DFT results

Task: estimate the HSE06 result for a random substitutional alloy of Zr(Se₀.₉₂₄O₀.₀₇₆)₂ (P3̄m1, no. 164).
Answer: computed band gap 1.16 eV

Q: What does r²SCAN give for tantalum on the hafnium site neighboring lanthanum on the zirconium site (TaHf–LaZr) in monoclinic ordered Hf₀.₅Zr₀.₅O₂ (Pc, no. 7) (chemically ordered alloy) (remark: some electrons of La_Zr–Ta_Hf(-4) may be the host's own)?
A: The transition level above valence band (-1/-4) is 4.35 eV.